First-principles data

Calculations on an ordered monolayer of the phosphonic acid C10H6F17O3P (R-PO(OH)2 → RPO3* + H2, R = 1H,1H,2H,2H-perfluorodecyl) on Co(0001) (clean surface) (packing density 3.81 molecules/nm², 2 per supercell) with optB88-vdW on rev-vdW-DF2 geometries (remark: not checked against measurements; uncertain by about 0.2 μB) yield a change in spin moment of the ferromagnetic slab upon adsorption of 0.2 μB per molecule.
Calculations on the reaction Si-H* + SiH3(NiPr2) → Si-SiH3* + HNiPr2 (ligand exchange on a hydrogen-ended surface) on Si(111), with one H on each top Si atom (1.15 nm² cell) with RPBE//r²SCAN+rVV10 (remark: not checked against measurements; a lower path may exist) yield an Ea (largest rise from a local minimum to a saddle point) of 1.31 eV and a barrier of the reverse reaction (largest minimum-to-saddle energy rise) of 1.36 eV.
With transition-state theory on r²SCAN+rVV10, we obtain for the reaction Cr(CO)6 → Cr(CO)5* + CO (neutral ligand's displacement) on hydroxylated (0001) surface of α-Al2O3 with a bridging OH density of 15.3 nm⁻² (1.37 nm² supercell) (remark: not checked against measurements; the saddle may be that of another motion) a common logarithm of the barrier-crossing frequency per free site, in s⁻¹, from the gas at 1 Torr and 100 °C of -14.6, a common logarithm of the barrier-crossing frequency per free site, in s⁻¹, from the gas at 1 Torr and 200 °C of -11.0, a common logarithm of the barrier-crossing frequency per free site, in s⁻¹, from the gas at 1 Torr and 300 °C of -8.7, a common logarithm of the barrier-crossing frequency per free site, in s⁻¹, from the gas at 1 Torr and 400 °C of -7.0, a common logarithm of the rate constant in s⁻¹ for the adsorbed reactant to cross the barrier at 100 °C of -8.2 and a common logarithm of the rate constant in s⁻¹ for the adsorbed reactant to cross the barrier at 200 °C of -3.5.
With LAK on r²SCAN geometries, we obtain for InGaZnO4 (R3m) doped with silicon to 4.9×10²⁰ atoms/cm³ (4% of the gallium sites) (host crystal with unmixed Ga and Zn layers at its undoped r2SCAN lattice constants, regularly spaced neutral dopants, without spin-orbit effects) (remark: not checked against measurements) an EF − EC (rigid-band approximation, undoped host at the same electron concentration) of 0.762 eV and a density of states at the Fermi energy for a rigid-band model of the pristine host with equal electron density of 1.2e+21 per eV per cm³.